Simulation summary

| crystal | symmetry | case | theory | remark | result |
|---|---|---|---|---|---|
| SnCdZnO3 | No. 164 | - | HISS | - | bulk modulus K 147 GPa |
| Rb4BeAs2 | R-3m | - | HSE06 hybrid DFT | - | calculated lowest direct bandgap 1.490 eV |
| Ag2HgGeS3Te | Cm | - | HSE12s | - | volume per atom 25 Å³/atom |
| Ga3NAs2 | No. 25 | - | r2SCAN meta-GGA | - | volume per atom 18 Å³/atom |
| Zr3Ti3Ge2Sb | No. 189 | - | r2SCAN meta-GGA | - | volume per atom 19 Å³/atom |
| Ta2NbCN2 | No. 8 | - | PET-MAD-S 1.6 (machine-learned potential) | - | shear modulus (VRH average) 201.8 GPa; polycrystalline Young's modulus (Hill) 484.1 GPa; isotropic Poisson ratio (VRH) 0.199; longitudinal wave velocity of the polycrystalline aggregate 6.581 km/s; S-wave velocity of the polycrystalline material 4.034 km/s; Debye temperature derived from elastic moduli 595.4 K |
| Rb2CaMgAs2 | No. 115 | - | r2SCAN meta-GGA | doubtful | directional harmonic mean hole mass ⟨1/mh*⟩⁻¹ 1.786 m_e |
| MoRuAl | No. 107 | - | HSE06 hybrid DFT | - | N(E) within ~0.2 eV of EF 0.394 states/eV per atom; mean Fermi velocity ⟨vF⟩ 5.565 10⁵ m/s |
| HgZn3SSe3 | Cm | - | HSE06 hybrid DFT | - | calculated bandgap 1.6 eV |
| ZnCdO2 | P4/mmm | +3.6% uniaxial strain along [001], other dimensions held | r2SCAN meta-GGA | - | N(E) within ~0.2 eV of EF 0.050 states/eV per atom; strain energy 9.652 meV atom⁻¹; uniaxial tensile stress (negative in compression) 6.928 GPa |
| YLu3Co4C4 | I-42m | - | DFT (PBEsol) | - | bulk modulus K 157 GPa |
| HfNb2N | No. 129 | (001) biaxial strain, ε = +3% | r2SCAN meta-GGA | without LO-TO splitting | highest-frequency Γ mode without LO–TO splitting 577 cm^-1 |
| Pt4S3Se5 | P3m1 | +2% biaxial strain in the (0001) plane | rVV10 | - | volume per atom 21 Å³/atom |
| Au3AgCu2 | No. 123 | - | r2SCAN meta-GGA | - | formation energy -0.1 eV/atom |
| Ca2SeH2 | I4/mmm | - | BEEF-vdW | doubtful | average electron effective mass 0.51 m_e |
| Ag2TlPO4 | No. 121 | - | HSEsol | without LO-TO splitting | highest-frequency Γ mode without LO–TO splitting 998 cm^-1 |